Simulation summary

Pb₄Sb₂O in I4mm by DFT (r2SCAN) → density of states within about 0.4 eV of the Fermi level 0.172 states/eV per atom
YGeS(100) surface in I4/mmm, d_slab = 7.5 Å by rev-vdW-DF2 (remark: doubtful: it includes the strain energy of another functional's geometry) → surface energy 1.19 J/m2
Sn3S4Se2 in C2/m by HSE06@PBE → theoretical band gap 1.52 eV
C40 chromium disilicide in P6₂22, Ca_{Cr}, 1 of 9 replaced by DFT (PBEsol) (remark: doubtful) → substitution energy 4.33 eV
YPdGe₂(001) surface in Cmcm, d_slab = 6.4 Å by DFT (PBEsol) → work function 4.13 eV
SrPt₂GaGe in P4/nmm by r2SCAN+SOC → density of states within about 0.4 eV of the Fermi level 0.521 states/eV per atom
KNa₄I₅ in I4/mmm by PET-MAD-S 1.6+D3(BJ) (machine-learned potential) → shear modulus (Hill average) 10.76 GPa, Young's modulus (Hill average) 26.94 GPa, elastic constant C11 31.70 GPa, elastic constant C12 15.59 GPa, elastic constant C13 6.64 GPa, elastic constant C33 41.43 GPa
ZrPdNiSn in F-43m by SevenNet-0 (machine-learned potential) (remark: without LO-TO splitting) → highest zone-center phonon 153 cm-1
molybdenum tribromide (MoBr₃) in Pmmn, I_{Br} (site 1 of 4), 1 of 24 replaced by DFT (LDA) → theoretical widest gap near the Fermi level 0.853 eV, theoretical gap between filled and empty levels 0.853 eV
orthorhombic silicon diarsenide in Pbam, two-dimensional structure, 2-layer by HSE06+D3 → electron affinity 3.73 eV
YScAlInN₄ in P2/m by DFT (r2SCAN) → hole mass (harmonic mean over directions) 0.837 m_e, highest zone-centre vibration of the computed cell 641.2 cm⁻¹, energy of mixing from YSc2InN4 and YAl2InN4 in the P2/m structure 15.60 meV/atom
Mo₃ReS₄Se₄ in Pmm2, neutral Hᵢ, supercell size: 24 atoms, reference: pure elements by rVV10 → formation energy 1.30 eV